First-principles data

## Au-Al-Sn compound Au3AlSn2 (space group Pm, monoclinic)
DFT (r2SCAN) results
Im ε_inter at ħω = 0.5 eV: 120
Im ε_inter at ħω = 0.75 eV: 73
Im ε_inter at ħω = 1 eV: 64
Im ε_inter at ħω = 1.25 eV: 46
Im ε_inter at ħω = 1.5 eV: 34
Im ε_inter at ħω = 2 eV: 23

## Ca-Pt-Ga compound CaPtGa3 (space group Cmcm, orthorhombic)
DFT (r2SCAN) results
Im ε_inter at ħω = 0.5 eV: 46
Im ε_inter at ħω = 0.75 eV: 52
Im ε_inter at ħω = 1 eV: 36
Im ε_inter at ħω = 1.25 eV: 28
Im ε_inter at ħω = 1.5 eV: 28
Im ε_inter at ħω = 2 eV: 22

## Sr2Au3Sb (space group Fmmm)
DFT (r2SCAN) results
Im ε_inter at ħω = 3 eV: 8.2
Im ε_inter at ħω = 5 eV: 6.0

## LaFe4P12 (lanthanum iron phosphide) (space group Im-3, cubic)
DFT (r2SCAN) results
Im ε_inter at ħω = 0.5 eV: 12
Im ε_inter at ħω = 0.75 eV: 3.9
Im ε_inter at ħω = 1 eV: 3.1
Im ε_inter at ħω = 1.25 eV: 2.0
Im ε_inter at ħω = 1.5 eV: 2.1
Im ε_inter at ħω = 2 eV: 9.7

## SrCaAl2Si2 (space group P-3m1)
DFT (r2SCAN) results
Im ε_inter at ħω = 0.5 eV: 1.5
Im ε_inter at ħω = 0.75 eV: 7.4
Im ε_inter at ħω = 1 eV: 18
Im ε_inter at ħω = 1.25 eV: 11
Im ε_inter at ħω = 1.5 eV: 4.3
Im ε_inter at ħω = 2 eV: 4.8

## Sc-Nb-Ru compound Sc2NbRu3 (space group Cmmm, orthorhombic)
DFT (r2SCAN) results
Im ε_inter at ħω = 0.5 eV: 20
Im ε_inter at ħω = 0.75 eV: 19
Im ε_inter at ħω = 1 eV: 10
Im ε_inter at ħω = 1.25 eV: 13
Im ε_inter at ħω = 1.5 eV: 23
Im ε_inter at ħω = 2 eV: 28

## AsCHfV (space group P63mc, hexagonal)
DFT (r2SCAN) results
Im ε_inter at ħω = 0.5 eV: 57
Im ε_inter at ħω = 0.75 eV: 45
Im ε_inter at ħω = 1 eV: 40
Im ε_inter at ħω = 1.25 eV: 35
Im ε_inter at ħω = 1.5 eV: 28
Im ε_inter at ħω = 2 eV: 17

## Y4AlTeSe2 (space group P2/m)
r2SCAN+rVV10 results
Im ε_inter at ħω = 0.5 eV: 25
Im ε_inter at ħω = 0.75 eV: 25
Im ε_inter at ħω = 1 eV: 20
Im ε_inter at ħω = 1.25 eV: 14
Im ε_inter at ħω = 1.5 eV: 12
Im ε_inter at ħω = 2 eV: 8.9

## PdS3Se2Y6 (space group C2/m, monoclinic)
DFT (r2SCAN) results
Im ε_inter at ħω = 3 eV: 3.7
Im ε_inter at ħω = 5 eV: 5.5

## Hf-Ti compound Hf2Ti (space group Pnma, orthorhombic)
DFT (r2SCAN) results
Im ε_inter at ħω = 0.5 eV: 59
Im ε_inter at ħω = 0.75 eV: 52
Im ε_inter at ħω = 1 eV: 57
Im ε_inter at ħω = 1.25 eV: 43
Im ε_inter at ħω = 1.5 eV: 30
Im ε_inter at ħω = 2 eV: 27

## Sr3Mg4Ge4 (space group Immm)
DFT (r2SCAN) results
Im ε_inter at ħω = 3 eV: 22
Im ε_inter at ħω = 5 eV: 5.1

## Mg2Ag5Zn2 (space group P-6m2)
DFT (r2SCAN) results
Im ε_inter at ħω = 0.5 eV: 43
Im ε_inter at ħω = 0.75 eV: 31
Im ε_inter at ħω = 1 eV: 9.5
Im ε_inter at ħω = 1.25 eV: 9.1
Im ε_inter at ħω = 1.5 eV: 19
Im ε_inter at ħω = 2 eV: 12

## Sr-Rh-Zn compound SrRhZn3 (space group P4/nmm, tetragonal)
DFT (r2SCAN) results
Im ε_inter at ħω = 0.5 eV: 17
Im ε_inter at ħω = 0.75 eV: 9.9
Im ε_inter at ħω = 1 eV: 14
Im ε_inter at ħω = 1.25 eV: 24
Im ε_inter at ħω = 1.5 eV: 23
Im ε_inter at ħω = 2 eV: 22

## AuHfN (gold hafnium nitride) (space group I4/mmm, tetragonal)
DFT (r2SCAN) results
Im ε_inter at ħω = 3 eV: 9.9
Im ε_inter at ħω = 5 eV: 6.0

## SrGaSb (strontium gallium antimonide) (space group Pnma, orthorhombic)
r2SCAN+rVV10 results
Im ε_inter at ħω = 0.5 eV: 24
Im ε_inter at ħω = 0.75 eV: 15
Im ε_inter at ħω = 1 eV: 6.9
Im ε_inter at ħω = 1.25 eV: 7.5
Im ε_inter at ħω = 1.5 eV: 12
Im ε_inter at ħω = 2 eV: 16

## BaYSe2 (space group R3m)
r2SCAN+rVV10 results
Im ε_inter at ħω = 3 eV: 0.94
Im ε_inter at ħω = 5 eV: 5.1

## Mg-Rh-In compound Mg2Rh3In3 (space group Immm, orthorhombic)
DFT (r2SCAN) results
Im ε_inter at ħω = 0.5 eV: 47
Im ε_inter at ħω = 0.75 eV: 29
Im ε_inter at ħω = 1 eV: 22
Im ε_inter at ħω = 1.25 eV: 17
Im ε_inter at ħω = 1.5 eV: 15
Im ε_inter at ħω = 2 eV: 17

## Sc3Ru5Si2 (scandium ruthenium silicide) (space group P4/mbm, tetragonal)
DFT (r2SCAN) results
Im ε_inter at ħω = 3 eV: 18
Im ε_inter at ħω = 5 eV: 12

## TiRhPdSn (space group I-4m2)
DFT (r2SCAN) results
Im ε_inter at ħω = 3 eV: 21
Im ε_inter at ħω = 5 eV: 7.2

## Mg-Al compound Mg2Al (space group P-62m, hexagonal)
DFT (r2SCAN) results
Im ε_inter at ħω = 3 eV: 6.2
Im ε_inter at ħω = 5 eV: 1.1

## Nb-Rh compound Nb5Rh (space group Cmmm, orthorhombic)
DFT (r2SCAN) results
Im ε_inter at ħω = 0.5 eV: 105
Im ε_inter at ħω = 0.75 eV: 77
Im ε_inter at ħω = 1 eV: 61
Im ε_inter at ħω = 1.25 eV: 59
Im ε_inter at ħω = 1.5 eV: 50
Im ε_inter at ħω = 2 eV: 28

## Hf-Mn-Zn compound Hf2MnZn (space group P4/mmm, tetragonal)
DFT (r2SCAN) results
Im ε_inter at ħω = 3 eV: 15
Im ε_inter at ħω = 5 eV: 9.4

## Ni-Cu-Sn compound NiCuSn2 (space group P21/m, monoclinic)
DFT (r2SCAN) results
Im ε_inter at ħω = 3 eV: 16
Im ε_inter at ħω = 5 eV: 7.6

## Sc-Zr-Au-Zn compound Sc2ZrAu4Zn2 (space group Amm2, orthorhombic)
DFT (r2SCAN) results
Im ε_inter at ħω = 0.5 eV: 86
Im ε_inter at ħω = 0.75 eV: 46
Im ε_inter at ħω = 1 eV: 23
Im ε_inter at ħω = 1.25 eV: 21
Im ε_inter at ħω = 1.5 eV: 18
Im ε_inter at ħω = 2 eV: 23